[r2SCAN meta-GGA] Fe5Na2O8 in P-4: max. atomic moment = 3.51 Bohr magnetons, μ0M = 0.24 T, absolute DOS spin polarization at EF = 18 %, energy by which FM order is favored over the best competing order = -361 meV per magnetic atom
[r2SCAN+U] Mn2O4V in Imma: max. atomic moment = 4.01 Bohr magnetons, μ0M = 0.00 T, energy by which FM order is favored over the best competing order = -23 meV per magnetic atom